{"formula": "CoFe", "sg": "R-3m", "experimental value": "CoFe (Pm-3m): ordered moment 2.9 μB (for Fe)", "xc": "DFT (LDA)", "DOS near EF (about ±0.2 eV) [states/eV per atom]": 1.508, "⟨vF⟩ [10⁵ m/s]": 3.517, "highest spin moment of any atom [Bohr magnetons]": 0.000}